Computed values

We ran scalar-relativistic r²SCAN on an isolated neutral N–Ag atom pair (state: lowest found, ratio: interaction energy / unscreened nuclear repulsion energy) (remark: not checked against measurements) and found that its V(r)/[Z₁Z₂e²/(4πε₀r)] at a separation of 1 Å is 0.00923, its V(r)/[Z₁Z₂e²/(4πε₀r)] at a separation of 1.1 Å is 0.00616, its V(r)/[Z₁Z₂e²/(4πε₀r)] at a separation of 1.2 Å is 0.00400, its V(r)/[Z₁Z₂e²/(4πε₀r)] at a separation of 1.3 Å is 0.00247, its V(r)/[Z₁Z₂e²/(4πε₀r)] at a separation of 1.4 Å is 0.00140 and its V(r)/[Z₁Z₂e²/(4πε₀r)] at a separation of 1.5 Å is 0.000660.
When the gas-phase dissociative ionization e⁻ + Se(OMe) → Se⁺ + OCH3 + 2 e⁻ is calculated with r²SCAN-D4//ωB97X-D3(BJ) (remark: not checked against measurements), the 0 K thermochemical limit for the reaction is 12.11 eV.
We ran LAK + Landauer transport on the (10-13)[1-210] STGB in hcp Ru (remark: the same calculation in r2SCAN missed its lab check) and found that its RA product is 0.318 fΩ m², its ⟨R⟩, average electron reflection probability is 35.9 % and its Landauer conductance per unit area is 1.130 ×10¹⁵ S/m².
When wurtzite Zn0.67Mg0.33O:Ge with 2.08% cation-site substitution and 2.08% of cation sites vacant for charge compensation (zero stress, one Zn30Mg16GeO48 special quasirandom structure (SQS)) is calculated with r²SCAN+rVV10 (remark: not checked against measurements), the v_L along c at constant D is 6.48 km s⁻¹.
We ran r²SCAN+rVV10 on one K atom on free-standing monolayer 1T-SnS2 with one S vacancy in the upper face (where it lands from above, in a periodic sheet of 47 atoms) and found that its highest occupied molecular orbital (HOMO) energy with respect to the vacuum on the atom's side of the sheet is -4.72 eV and its lowest unoccupied level relative to vacuum on the atom side is -4.39 eV.
We ran optB88-vdW//r²SCAN+rVV10 on the reaction Hf(NMe2)4 → HfC8H24N4(H)* (in which the surface's O-H bond parts, with what it took from the surface in brackets; Hf(NMe2)4 = tetrakis(dimethylamido)hafnium) at a full inhibitor layer of 1,3-dimethylimidazol-2-ylidene (bound by IMe + H* → C5H9N2*; 0.8 per nm²) on amorphous HfO2 surface bearing 6.7 OH groups per nm² (supercell area of 1.19 nm²) (remark: not checked against measurements; one patch of a glass that a learned potential made; other bonds change too) and found that its ΔE_rxn (separated reactants → adsorbed products) is -2.54 eV.
When the reaction Rh(acac)(CO)2* + H* → Rh(CO)2* + Hacac* on Rh(111) precovered with 5.1 H per nm² (1.57 nm² cell, Hacac: acetylacetone (enol), acac: acetylacetonate) is calculated with rev-vdW-DF2 (remark: this method missed its lab check on clean surfaces' barriers; the barrier may be too low, as DFT didn't follow the whole path; DFT didn't follow the whole path), the transition-state energy relative to the separately adsorbed reactants is 1.29 eV.
We ran r2SCAN meta-GGA on wurtzite Al0.75Sc0.25N with Be on 4.17% of the cation sites and O on 4.17% of the anion sites (stress-free, one quasi-random Al34Sc12Be2N46O2 cell, uniform polarization reversal through the layered hexagonal structure) (remark: not checked against measurements) and found that its polarisation switching barrier is 133.9 meV per formula unit, its ΔE(reversed − initial), same dopant site occupancy is 6.6 meV per formula unit and its ½ΔP on switching, c-axis component is 115.3 μC/cm².